First-principles data

Calculations on rhombohedral AcBeH₅ in R3̄c with DFT (r2SCAN) yield a m* of holes parallel to the (001) plane of 0.64 mₑ and a hole effective mass along the c axis of 0.77 mₑ.

With r2SCAN+rVV10, we obtain for triclinic C₈H₈Cl₂CuNO₂ in P1̄ a hole effective mass at 11° from [101̄] of 36 mₑ.

With r2SCAN+rVV10, we obtain for orthorhombic Au₂(SeO₃)₂(SeO₄) in Cmc2₁ a hole effective mass along [010] of 1.8 mₑ, an a-axis hole effective mass of 3.2 mₑ and a hole effective mass along the c axis of 34 mₑ.

With r2SCAN+rVV10, we obtain for monoclinic AgGaCl₅ in C2/c a hole mass 3° off the c-axis of 4.1 mₑ, a hole effective mass along [010] of 21 mₑ and a valence-band hole effective mass at an angle of 3° to the reciprocal axis a* of 31 mₑ.